DFT results

Al(Me-amd)Cl adsorbed on Al-terminated Ni2Al3(10-11) (Me-amd: N,N'-dimethylacetamidinate) was studied in rev-vdW-DF2, where its nearest-neighbor distance from adsorbate Al to surface Al equals 2.52 Å, its shortest adsorbate-to-substrate N–Al bond distance equals 2.00 Å, its shortest adsorbate-to-substrate C–Al bond distance equals 2.05 Å, its r(Al–N) within the adsorbate equals 1.95 Å, its largest C-N bond length inside the adsorbate equals 1.55 Å and its r(Al–C) within the adsorbate equals 2.50 Å.

Within rev-vdW-DF2, AlH(CH3)2 on Al-terminated Al3Ta(110) with a preadsorbed N(CH3)2 density of 3.6 × 10¹⁴ cm⁻² (1.4 nm² cell) is found to have a nearest-neighbor distance from adsorbate Al to surface Al of 2.63 Å, a shortest adsorbate-to-substrate Al–Ta bond distance of 2.83 Å, a shortest adsorbate-to-substrate C–Al bond distance of 2.21 Å, a shortest adsorbate-to-substrate H–Al bond distance of 1.74 Å, a largest Al-C bond length inside the adsorbate of 2.23 Å and a r(Al–H) within the adsorbate of 1.81 Å.